Simulation summary

dissociation of adsorbed MoCl4 into adsorbed MoCl3 and Cl on B-precovered Mo(321) (16.2 B atoms per nm²), surface cell area 1.11 nm²
functional: optB88-vdW//rev-vdW-DF2
remark: the same calculation in rev-vdW-DF2 missed its lab check on clean surfaces' barriers; the search may have missed a lower arrangement of the layer
TS energy vs. gas-phase reactant: -3.63 eV
difference in gas-referenced transition-state energy between the covered and clean surfaces (covered − clean): 2.20 eV

reaction Ru(Me-amd)2(CO)2* → Ru(CH3NC(CH3)NCH2)(Me-amd)(CO)2* + H* on Ru(0001) precovered with 5.0 CH3 per nm², 1.59 nm² cell, Me-amd: N,N'-dimethylacetamidinate
functional: RPBE//rev-vdW-DF2
remark: any barrier to entering the layer is left out
TS energy vs. gas-phase reactant: 2.24 eV

reaction Rh(C2H4)2(Cp)* → Rh(C2H4)2* + (Cp)* on Rh(211) precovered with 7.9 NH per nm², surface cell area 1.78 nm²
functional: r2SCAN+rVV10//rev-vdW-DF2
remark: the same calculation in rev-vdW-DF2 missed its lab check on clean surfaces' barriers; any barrier to entering the layer is left out; the slab's lower magnetic state isn't used
TS energy vs. gas-phase reactant: -0.45 eV

decomposition of *(CH3)2NNH2 to *N(CH3)2 and *NH2 on CH2CHCH2-modified Ir(111) (CH2CHCH2 coverage 2.9 nm⁻²), surface cell area 1.03 nm²
functional: RPBE//rev-vdW-DF2
remark: the layer rearranges into a higher form than its reference, and a lower one may exist; any barrier to entering the layer is left out
TS energy vs. gas-phase reactant: 1.27 eV

reaction Ti(N(CH3)2)2Cl2* → Ti(N(CH3)2)2Cl* + Cl* on Al-terminated Al3Ti(110) precovered with 2.9 N(CH3)2 per nm², surface cell area 1.4 nm²
functional: rev-vdW-DF2
remark: this method missed its lab check on clean surfaces' barriers; the barrier may be too high, as the path starts above the reactants' lowest state; the program warned about an electronic state; the layer rearranges into a higher form than its reference, and a lower one may exist
TS energy vs. gas-phase reactant: -0.07 eV
difference in gas-referenced transition-state energy between the covered and clean surfaces (covered − clean): 1.58 eV

reaction Ni(dmap)2* → Ni(dmap)* + dmap* on Al/Ni-terminated NiAl(110) precovered with 4.9 C2H5 per nm², 1.64 nm² cell, dmap: 1-dimethylamino-2-propoxide
functional: r2SCAN+rVV10//rev-vdW-DF2
remark: the same calculation in rev-vdW-DF2 missed its lab check on clean surfaces' barriers; the layer rearranges into a higher form than its reference, and a lower one may exist; any barrier to entering the layer is left out; the saddle is mainly another motion than the bond's breaking; DFT didn't follow the whole path
TS energy vs. gas-phase reactant: -0.14 eV

reaction Ru(chd)(CO)3* → Ru(CO)3* + chd* on Al-terminated RuAl(100) precovered with 22.3 Ru per nm², 1.61 nm² cell, chd: 1,3-cyclohexadiene
functional: RPBE//rev-vdW-DF2
remark: the barrier may be too high, as the path starts above the reactants' lowest state; the program warned about an electronic state; the search may have missed a lower arrangement of the layer
TS energy vs. gas-phase reactant: -2.28 eV